r2SCAN meta-GGA run on Sr2PdPtSn4 in Amm2 finished: Pd 4d electron count per atom (filled states) = 9.4, palladium 4d band centre (filled states only, Fermi level at zero) = -3.51 eV, Pt 5d electron count per atom (filled states) = 9.1, platinum 5d band centre (filled states only, Fermi level at zero) = -3.61 eV, Sn 5s electron count per atom (filled states) = 1.6, tin 5s band centre (filled states only, Fermi level at zero) = -7.37 eV